Computed values

Calculations on YRhIn2 (space group Cmcm) with r2SCAN meta-GGA yield an Y 4d partial density of states at the Fermi level per eV per Y atom of 0.70, a Rh 4d partial density of states at the Fermi level per eV per Rh atom of 0.38, an In 5s partial density of states at the Fermi level per eV per In atom of 0.051 and an In 5p partial density of states at the Fermi level per eV per In atom of 0.42. With r2SCAN+rVV10, we obtain for C10H16Cl5Cu3N4Se2 (space group C2/c) an average Bader volume of N of 11.4 Å^3, an average Bader volume of H of 6.0 Å^3, an average Bader volume of Cu of 15.3 Å^3, an average Bader volume of C of 9.4 Å^3, an average Bader volume of Se of 26.3 Å^3 and an average Bader volume of Cl of 29.5 Å^3. With r2SCAN meta-GGA, we obtain for Na2Fe2OSe2 (space group I4/mmm) a Fe 3d PDOS per atom integrated over occupied states of 6.4, a band center ε_3d − E_VBM of occupied Fe states of -3.08 eV, an O 2p PDOS per atom integrated over occupied states of 5.2, a band center ε_2p − E_VBM of occupied O states of -5.39 eV, a Se 4p PDOS per atom integrated over occupied states of 5.1 and a band center ε_4p − E_VBM of occupied Se states of -2.94 eV. Calculations on W2Ni3Si (space group P63/mmc) with r2SCAN meta-GGA yield an imaginary part of the dielectric constant due to interband transitions at 3 eV of 18 and an imaginary part of the dielectric constant due to interband transitions at 5 eV of 9.4.